{"compound": "Cl at the asymmetric Σ75 52.2° GB with planes (3 -4 0)/(2 -11 10) in face-centred cubic Ir", "system": "lowest-energy solute arrangement identified, 3.61 per nm²", "method": "RPBE", "remark": "not checked against measurements; the solute changed the boundary's structure; a lower structure may exist", "segregation energy per solute, mean, from its most favourable site in bulk Ir (negative if bound) [eV]": -3.51}